Calculated properties

DFT (r2SCAN) run on ZnSb2Te4 [No. 227] finished: density ρ = 5.82 g/cm3, decomposition energy (negative if stable) = 93 meV per atom, E_coh = 2.39 eV atom⁻¹, DOS(E_F) = 0.03 per eV per atom
DFT (PBE) run on Ca3AsN [Pnma] finished: density ρ = 3.21 g/cm3, decomposition energy (negative if stable) = -133 meV per atom, E_coh = 3.89 eV atom⁻¹
r2SCAN+rVV10 run on Eu(OH)3 [Pmn21] finished: net spin moment = 0.00 μB/atom
DFT (r2SCAN) run on RbCuCN2 [P63/mmc], no spin finished: computed E_gap = 2.33 eV
HSEsol run on BiTh3Se4Br [Pm] finished: computed E_gap = 0.15 eV
DFT (r2SCAN) run on Pt2MnLu2 [No. 71] finished: V/N = 19.9 Å3/atom
hybrid DFT (HSE06) run on Cs8WMo3O16 [Pm] finished: enthalpy of formation = -2.14 eV atom⁻¹
r2SCAN+rVV10 run on CuHgSeI [Pc] finished: net spin moment = 0.00 μB/atom
DFT (r2SCAN) run on Pb2CdCa3 [No. 164] finished: enthalpy of formation = -0.59 eV atom⁻¹
DFT (r2SCAN) run on ZnMnBaP2 [No. 129] finished: enthalpy of formation = -0.93 eV atom⁻¹
hybrid DFT (HSE06) run on NaCsIBr [No. 129] finished: computed E_g (direct) = 4.77 eV, density ρ = 3.47 g/cm3, decomposition energy (negative if stable) = 35 meV per atom
DFT (r2SCAN) run on Sr2LiF4 [No. 164] finished: V/N = 17.1 Å3/atom
r2SCAN+rVV10 run on TaWTe [P4/nmm] finished: net spin moment = 0.00 μB/atom
hybrid DFT (HSE06) run on Cs2TiSiS6 [P-1] finished: computed E_g (direct) = 1.36 eV
hybrid DFT (HSE06) run on NpCsO4 [No. 123] finished: computed E_g (direct) = 2.57 eV
r2SCAN+U run on Mn2SrBaO6 [No. 225] finished: G = 124 GPa, modulus of elasticity = 302 GPa